Computed values

Task: estimate the HSE06 on r2SCAN geometries result for an O atom (bonded to 2 In and 1 Ga; to 2 In, 1 Ga and 1 Zn without the defect; 3.34 Å from the defect) at interstitial H (charge -1; as H on metal; nearest metals Ga at 1.5 Å, Ga at 2.8 Å, Zn at 3.0 Å, Ga at 3.1 Å and Zn at 3.7 Å) in amorphous InGaZnO4 of low density (5.24 g/cm³) (remark: such values missed their lab check; a learned potential made the glass; usually not the lowest form at this charge).
Answer: nuclear quadrupole coupling constant C_Q of ¹⁷O 3.53 MHz